Q: What does r²SCAN+rVV10 give for one Sc atom on a free-standing 1H-WSe₂ sheet with an O impurity on one Se site of the upper surface (at the saddle point for penetration through the sheet)?
A: The deformation energy of the sheet is 6.52 eV.

Q: What does r²SCAN+rVV10 give for a lone chromium (Cr) atom on free-standing pristine monolayer 1H-MoS₂, lattice stretched 4% in both in-plane directions (at the saddle point for penetration through the sheet)?
A: The deformation energy of the sheet is 4.73 eV.

Task: estimate the r²SCAN+rVV10 result for one Ne atom on free-standing graphene with a trivacancy (at the transition state for permeation).
Answer: deformation energy of the sheet 0.76 eV

Q: What does r²SCAN+rVV10 give for one Ca atom on free-standing pristine monolayer 1T-ZrS2 (at the transition state for passing through)?
A: The deformation energy of the sheet is 4.56 eV.